Simulation summary

| Crystal | Space group | Theory | Remark | Energy of mixing from Cs4PbBr6 and Cs4BaBr6 in the R-3c structure [meV/atom] |
|---|---|---|---|---|
| Cs8BaPbBr12 | R-3 | revPBE | doubtful: it includes the strain energy of another functional's geometry | 0.184 |